Computed values

| crystal | symmetry | system | method | result |
|---|---|---|---|---|
| BeBr2 | Ibam | -3.6% uniaxial strain along [001], other dimensions held | PBE+D3(BJ) | wavenumber of the lowest-lying optical phonon at the Brillouin zone centre (negative if imaginary) 52.17 cm-1; mean electronic dielectric constant ε∞ 3.209; zero-frequency electronic refractive index (directional average) 1.792 |
| TaPbSe2 | #187 | -1% uniaxial strain along [11-20] | LDA | average DOS within approximately ±0.2 eV of the Fermi level 0.403 states/eV per atom; mean Fermi speed 5.125 10⁵ m/s; elastic strain energy 0.892 meV per atom; uniaxial stress (tension positive) -1.260 GPa |